Simulation summary

Task: estimate the GGA-PBE result for a neutral Zr vacancy (4-fold site) in ZrTi2O (Cmmm) (32-atom cell).
Answer: average DOS within approximately ±0.4 eV of the Fermi level 0.834 states/eV per atom

Q: What does DFT-LDA give for a (100) thin film of As2Co2Th (film thickness ~8 Å, plane indexed on the ordered lattice)?
A: The electron work function is 4.25 eV.

Q: What does GGA-PBEsol give for the (11-20) Ca2ClSb surface (P3m1) (film thickness 9.2 Å)?
A: The γ_surf is 0.51 J/m2.

Q: What does PBE+D3(BJ) give for a neutral Se-site vacancy in ordered GaTe0.5Se0.5 (R3m) (28-atom cell, μi = μi(pure element))?
A: The defect formation energy is 3.17 eV.

Task: estimate the HSE06@PBE result for the (11-20) LaO3Y surface (P3m1) (film thickness 7.6 Å).
Answer: calculated smallest direct gap 4.573 eV

Task: estimate the GGA-PBE result for the (10-10) MoN2Ta surface (P-3m1) (film thickness 5.0 Å).
Answer: electron work function 4.57 eV

Task: estimate the DFT-LDA result for a freestanding sheet of ordered Hf0.5Ti0.5SeTe (P2/m) (1-layer-thick film) (remark: doubtful: the k-mesh, or the interpolation on it, may be too coarse).
Answer: average DOS within approximately ±0.2 eV of the Fermi level 0.273 states/eV per atom

Q: What does GGA-PBEsol give for the (1 1 0) beta-HgS surface (F-43m) (film thickness 16.6 Å)?
A: The ionization potential is 5.50 eV.
In the lab, HgS (phase not stated) shows an ionisation energy of 5.9 eV (photoelectric threshold).

Task: estimate the r2SCAN meta-GGA result for In substituting for Cd (site 2 of 2) in CdZn2Se3 (P3m1) (1 in 6).
Answer: unit-cell parameter a 4.095 Å, c 20.58 Å, mean dopant-site bond length (CN = 4) 2.707 Å and volume change per atom 0.880 %

Task: estimate the DFT-LDA result for the (1 1 0) half-Heusler FeSbV surface (film thickness 10.2 Å) (remark: doubtful).
Answer: calculated band-gap energy 0.00 eV

Task: estimate the PET-MAD-S 1.6 (machine-learned potential) result for ordered Sn0.5Si1.5GeC (Cm).
Answer: E_f 0.44 eV atom⁻¹

Task: estimate the GGA-PBEsol result for a (110) thin film of CoFe (t ≈ 10 Å, outermost Fe atoms replaced with Pt).
Answer: electron work function 5.48 eV